Simulation summary

1. the reaction BBB* → B2* + B* on Co/Si-terminated CoSi(100): harmonic transition-state theory on r2SCAN+rVV10//rev-vdW-DF2 (remark: the same calculation in rev-vdW-DF2 missed its lab check on barriers; the surface itself rearranges; the saddle has no imaginary mode on a rigid slab; the slab's lower magnetic state isn't used) log10 of the reverse rate coefficient in s⁻¹ per surface site at 300 °C, for unit coverages of the reacting species 6.7
2. Al(CH3)2I* dissociation into Al(CH3)I* and CH3* on Mo(110): harmonic transition-state theory on optB88-vdW//rev-vdW-DF2 (remark: the same calculation in rev-vdW-DF2 missed its lab check on barriers; an adsorbate has partly split; a pose with a barely broken bond is lower; no saddle was found on the path; a reactant or product has no intact minimum; further bonds break past the saddle) log10 of the reverse rate coefficient in s⁻¹ per surface site at 300 °C, for unit coverages of the reacting species -7.4
3. *SiHBr2 → *SiHBr + *Br on TaSi2(10-12) (Si-terminated): harmonic transition-state theory on optB88-vdW//rev-vdW-DF2 (remark: the same calculation in rev-vdW-DF2 missed its lab check on barriers; the surface itself rearranges; no saddle was found on the path) log10 of the reverse rate coefficient in s⁻¹ per surface site at 300 °C, for unit coverages of the reacting species 5.7
4. CN(ads) → C(ads) + N(ads) on Cu(111): harmonic transition-state theory on RPBE//rev-vdW-DF2 (remark: the surface itself rearranges; a lower minimum than the products' lies just after the saddle) log10 of the reverse rate coefficient in s⁻¹ per surface site at 300 °C, for unit coverages of the reacting species 7.3
5. the reaction SiH* → H* + Si* on Ru(10-15): harmonic transition-state theory on r2SCAN+rVV10//rev-vdW-DF2 (remark: the same calculation in rev-vdW-DF2 missed its lab check on barriers) log10 of the reverse rate coefficient in s⁻¹ per surface site at 300 °C, for unit coverages of the reacting species 9.2
6. decomposition of surface-bound WHCl5 to surface-bound WCl5 and hydrogen adatom on W(110): harmonic transition-state theory on r2SCAN+rVV10//rev-vdW-DF2 (remark: the same calculation in rev-vdW-DF2 missed its lab check on barriers; the saddle is mainly another motion than the bond's breaking) log10 of the reverse rate coefficient in s⁻¹ per surface site at 300 °C, for unit coverages of the reacting species 0.1
7. the reaction P2* → 2 P* on Ir(211): harmonic transition-state theory on rev-vdW-DF2 (remark: this method missed its lab check on barriers) log10 of the reverse rate coefficient in s⁻¹ per surface site at 300 °C, for unit coverages of the reacting species -0.5
8. reaction Si2* → 2 Si* on Si-terminated tetragonal WSi2(112): harmonic transition-state theory on rev-vdW-DF2 (remark: this method missed its lab check on barriers; the saddle has no imaginary mode on a rigid slab; the surface itself rearranges) log10 of the reverse rate coefficient in s⁻¹ per surface site at 300 °C, for unit coverages of the reacting species 12.0
9. the reaction SiOCH(CH2N(CH3)2)(CH3)* → dmap* + Si* on Ni-terminated δ-Ni2Si(100) (axes b < a < c), dmap: 1-dimethylamino-2-propoxide: harmonic transition-state theory on rev-vdW-DF2 (remark: this method missed its lab check on barriers; the surface itself rearranges; the saddle has no imaginary mode on a rigid slab) log10 of the reverse rate coefficient in s⁻¹ per surface site at 300 °C, for unit coverages of the reacting species 6.2
10. formation of surface-bound cyclopentadienyl and SiI3 from adsorbed cyclo[CH(SiI3)CHCHCHCH] on the Si termination of tetragonal MoSi2(112): harmonic transition-state theory on r2SCAN+rVV10//rev-vdW-DF2 (remark: the same calculation in rev-vdW-DF2 missed its lab check on barriers; the surface itself rearranges) log10 of the reverse rate coefficient in s⁻¹ per surface site at 300 °C, for unit coverages of the reacting species -1.5
11. *CH2C → *CHC + *H on theta-CuAl2(001) (Al-terminated): harmonic transition-state theory on optB88-vdW//rev-vdW-DF2 (remark: the same calculation in rev-vdW-DF2 missed its lab check on barriers; the surface itself rearranges) log10 of the reverse rate coefficient in s⁻¹ per surface site at 300 °C, for unit coverages of the reacting species 7.9
12. reaction HCl* → Cl* + H* on Si-terminated C54-TiSi2(111) precovered with 7.3 Cl per nm², supercell area of 1.36 nm²: harmonic transition-state theory on r2SCAN+rVV10//rev-vdW-DF2 (remark: the same calculation in rev-vdW-DF2 missed its lab check on clean surfaces' barriers; the surface itself rearranges; an adsorbed state may be short-lived; the layer has a lower arrangement that the search missed; counts from the reactant's rearranged layer; the top may be too high, as its layer is in a higher form than the reactant's; may include a further rebuilding of the surface) log10 of the reverse rate coefficient in s⁻¹ per surface site at 300 °C, for unit coverages of the reacting species 1.7